Calculated properties

compound; symmetry; system; theory; remark; formation energy [eV]
AgAl7; R-3m; neutral Al monovacancy (V_Al) (site 2 of 4), 32-atom simulation cell, Ag-rich chemical potentials; HSE06; doubtful: it includes the strain energy of another functional's geometry; 0.81
Zr8C3N5; Cm; neutral N monovacancy (V_N) (site 4 of 5), 48-site supercell, all Δμ = 0 relative to the elemental phases; PET-OMAD-S (machine-learned potential); -; 3.42
Hf3Co; Cmcm; neutral Hf monovacancy (V_Hf) (15-fold site), 24-atom simulation cell, Co-rich chemical potentials; r²SCAN+rVV10; -; 3.08
Ta3Mo; P4/nmm; neutral Ta vacancy (next to 4 Mo and 10 Ta), 32-atom cell, Ta-rich; mBEEF; doubtful: it includes the strain energy of another functional's geometry; 4.24
HfSnSSe3; -; neutral Se vacancy (site 2 of 3) in a sheet, 24-atom cell, from the pure elements; PET-OMat-S+D3(BJ) (machine-learned potential); -; 1.12
ordered Hf0.5Ti0.5N; R3m; neutral B in an interstitial position (B_i), 28-site supercell, all Δμ = 0 relative to the elemental phases; MACE-MPA-0 (machine-learned potential); -; 1.22
ScCu4P2; P42/mnm; neutral Sc vacancy, 28-atom cell, from the pure elements; PBEsol; -; 3.44
Ti2FeIr2PdAl2; P-4m2; neutral antisite Ti on the Ir sublattice (Ti_Ir) (14-fold site), 32-site supercell, all Δμ = 0 relative to the elemental phases; r²SCAN+rVV10; doubtful: it includes the strain energy of another functional's geometry; 1.82
TiSi2C3; P3m1; neutral antisite Si on the C sublattice (Si_C) (next to 1 Si and 3 Ti), 54-site supercell, all Δμ = 0 relative to the elemental phases; PBEsol; -; 3.60
CaAl2Si2; P63/mmc; neutral Si monovacancy (V_Si), 30-site supercell, all Δμ = 0 relative to the elemental phases; MS0; doubtful: it includes the strain energy of another functional's geometry; 1.88
NiSe2V2O10; P-1; neutral native Ni interstitial (Ni_i), 30-site supercell, all Δμ = 0 relative to the elemental phases; HSE06; -; -1.11
Sr4AuN2I; R-3m; neutral antisite Au on the I sublattice (Au_I), 32-site supercell, all Δμ = 0 relative to the elemental phases; LDA; doubtful: it includes the strain energy of another functional's geometry; 3.35
BaPdN; P42/mmc; neutral N monovacancy (V_N), 24-site supercell, all Δμ = 0 relative to the elemental phases; PET-OMAD-S (machine-learned potential); -; 1.44
LaPd4Zn; Cmmm; neutral Zn monovacancy (V_Zn), 36-site supercell, all Δμ = 0 relative to the elemental phases; HSE06; doubtful: it includes the strain energy of another functional's geometry; 2.33
Sc4PtZn2Ga; R-3m; neutral Zn-on-Pt antisite, 32-atom cell, from the pure elements; PBEsol; -; 1.78
Sr2Pd6BSi; C2/m; neutral O in an interstitial position (O_i), 30-site supercell, all Δμ = 0 relative to the elemental phases; r2SCAN; -; -2.29
V2W3CN4; P3m1; neutral N vacancy (site 4 of 4), 40-atom cell, from the pure elements; PET-OMAD-S (machine-learned potential); -; 2.29
CoCuAl6; Pmmm; neutral antisite Cu on the Co sublattice (Cu_Co), 32-site supercell, all Δμ = 0 relative to the elemental phases; HSE06; doubtful: it includes the strain energy of another functional's geometry; 0.36
LiMnPO4; Cmcm; neutral P monovacancy (V_P), 28-site supercell, all Δμ = 0 relative to the elemental phases; r²SCAN+rVV10; not the ground state; 8.64
Sc4TiAl3; P4/mmm; neutral Sc monovacancy (V_Sc), 32-site supercell, all Δμ = 0 relative to the elemental phases; MS-B86bl; doubtful: it includes the strain energy of another functional's geometry; 2.18
Zr6PdSn2; P31m; neutral Sn interstitial, 27-atom cell, from the pure elements; r²SCAN-L; doubtful: it includes the strain energy of another functional's geometry; 1.51
Fe2PtPdNi8; P4/mmm; neutral Ni monovacancy (V_Ni) (site 3 of 3), 48-site supercell, all Δμ = 0 relative to the elemental phases; r2SCAN; -; 1.40
BaCaBiBr; R-3m; neutral Br monovacancy (V_Br), 32-site supercell, all Δμ = 0 relative to the elemental phases; r²SCAN+D4; -; 4.54
SrMgCu2; P63/mmc; neutral C interstitial, 32-atom cell, from the pure elements; PBEsol; -; 1.69